DFT results

Crystal & Symmetry & Case & Functional & Remark & ΔE_f [eV] \\
\hline
ZnGeCSe & I212121, No. 24 & neutral selenium on the carbon site (Se_C), supercell size: 32 atoms, reference: pure elements & MACE-MPA-0 (machine-learned potential) & - & -1.5 \\
WTiO4 & P-421m, No. 113 & neutral titanium on the tungsten site (Ti_W), supercell size: 24 atoms, reference: pure elements & PET-OMAD-S (machine-learned potential) & - & -3.6 \\
Hg3STe2 & P3m1, No. 156 & neutral tellurium monovacancy (V_Te) (site 1 of 2), supercell size: 24 atoms, reference: pure elements & r2SCAN meta-GGA & doubtful & 2.4 \\
LiMgH3 & R3c, No. 161 & neutral magnesium monovacancy (V_Mg), supercell size: 70 atoms, reference: pure elements & DFT (PBE) & - & 6.1 \\
Pb2SnS2Se & P3m1 & neutral Pb interstitial, 24-atom cell, from the pure elements & DFT (PBE) & - & 2.8 \\
TaWMoP3 & P3m1, No. 156 & neutral phosphorus monovacancy (V_P) (next to 3 Mo and 3 Ta), supercell size: 24 atoms, reference: pure elements & DFT (PBEsol) & doubtful & 3.7 \\
Ge2Si & P3m1 & neutral Si-on-Ge antisite (next to 3 Ge and 1 Si), under +4.5% of biaxial strain in the (0001) plane ({111} on the underlying cubic axes), 24-atom cell, Ge-rich & DFT (PBE) & doubtful: it includes the strain energy of another functional's geometry & -0.1 \\
Ga3PAs2 & P3m1, No. 156 & neutral gallium monovacancy (V_Ga) (site 6 of 6), supercell size: 36 atoms, reference: pure elements & DFT (PBE) & - & 3.1 \\
delta′-Ti2N & - & neutral oxygen interstitial (O_i), Ti-rich case, periodic cell with 30 atoms & DFT (PBE) & doubtful: it includes the strain energy of another functional's geometry & -4.6 \\
LiCuO & Cmme, No. 67 & neutral oxygen monovacancy (V_O), supercell size: 24 atoms, reference: pure elements & MACE-MPA-0 (machine-learned potential) & - & 4.4 \\
IrPtPd2Si4 & Pm & neutral Ir vacancy, 32-atom cell, from the pure elements & r2SCAN+rVV10 & doubtful: it includes the strain energy of another functional's geometry & 2.7 \\
WMo2S6 & - & neutral molybdenum on the tungsten site (Mo_W) in a sheet, supercell size: 36 atoms, reference: pure elements & DFT (PBE) & doubtful: it includes the strain energy of another functional's geometry & -0.2 \\
ScInGa2O6 & R3 & neutral Ga vacancy (site 1 of 2), 40-atom cell, from the pure elements & MACE-MPA-0 (machine-learned potential) & - & 7.6 \\
Ga4AlAs5 & Cm, No. 8 & neutral interstitial arsenic (As_i), supercell size: 30 atoms, reference: pure elements & SevenNet-l3i5 (machine-learned potential) & - & 2.4 \\
wurtzite BAs & P63mc, No. 186 & neutral hydrogen interstitial (H_i), As-rich case, periodic cell with 36 atoms & SCAN & doubtful: it includes the strain energy of another functional's geometry & 2.2 \\
Hf3ZrO8 & Pmm2, No. 25 & neutral oxygen monovacancy (V_O) (site 4 of 6), supercell size: 24 atoms, reference: pure elements & r2SCAN meta-GGA & doubtful: it includes the strain energy of another functional's geometry & 6.4 \\
TaRuN & P4/nmm & neutral Ru-on-Ta antisite, 24-atom cell, from the pure elements & PW91 & doubtful: it includes the strain energy of another functional's geometry & 3.5 \\
MgIn2 & C2/m, No. 12 & neutral magnesium monovacancy (V_Mg), In-rich case, periodic cell with 27 atoms & DFT (PBEsol) & - & 0.5 \\
Ga5P2AsSb2 & Cm & neutral Ga-on-Sb antisite (site 2 of 2), 30-atom cell, from the pure elements & DFT (PBE) & doubtful: it includes the strain energy of another functional's geometry & 0.9 \\
GeSiO4 & C2221, No. 20 & neutral germanium on the silicon site (Ge_Si), supercell size: 24 atoms, reference: pure elements & vdW-DF-C09 & doubtful: it includes the strain energy of another functional's geometry & 3.4 \\
ZrTaN2 & P-6m2, No. 187 & neutral tantalum monovacancy (V_Ta), supercell size: 36 atoms, reference: pure elements & SevenNet-l3i5 (machine-learned potential) & - & 3.2 \\
Mg5In & P-62m, No. 189 & neutral interstitial indium (In_i), Mg-rich case, periodic cell with 36 atoms & PET-OMAD-S (machine-learned potential) & - & 2.1 \\
GeSi3O8 & Cmmm & neutral Si vacancy (site 1 of 2), 24-atom cell, from the pure elements & DFT (PBE) & - & 13.4 \\
ZrTiNbN3 & Imm2 & neutral Zr-on-Nb antisite, 30-atom cell, from the pure elements & r2SCAN+rVV10 & - & -1.5 \\
laitakarite (Bi4Se3) & - & neutral bismuth monovacancy (V_Bi) (next to 6 Se), Se-rich case, periodic cell with 28 atoms & PBE+D3 & doubtful: it includes the strain energy of another functional's geometry & 1.0 \\
Bi2Sb2Se3Te3 & Cm, No. 8 & neutral antimony monovacancy (V_Sb) (site 2 of 2), supercell size: 30 atoms, reference: pure elements & DFT-LDA & doubtful: it includes the strain energy of another functional's geometry & 2.6 \\
LiC & Immm, No. 71 & neutral interstitial lithium (Li_i), Li-rich case, periodic cell with 32 atoms & r2SCAN meta-GGA & - & 0.5 \\
PbSnSe2 & P1 & neutral Sn vacancy (site 1 of 3), 24-atom cell, from the pure elements & DFT (PBE) & doubtful: it includes the strain energy of another functional's geometry & 0.9 \\
Cd4Hg2STe5 & P3m1 & neutral Cd vacancy (site 4 of 4), 36-atom cell, from the pure elements & MACE-MPA-0 (machine-learned potential) & - & 1.8 \\
InAlP2 & Pmc21, No. 26 & neutral aluminum on the indium site (Al_In), supercell size: 32 atoms, reference: pure elements & PET-OMAD-S (machine-learned potential) & - & -0.7 \\
rock-salt KCl & - & neutral potassium monovacancy (V_K), Cl-rich case, periodic cell with 32 atoms & SevenNet-0 (machine-learned potential) & - & -0.6 \\
ZrPtSi & Pnma, No. 62 & neutral silicon on the platinum site (Si_Pt), supercell size: 24 atoms, reference: pure elements & TPSS & doubtful: it includes the strain energy of another functional's geometry & 2.1 \\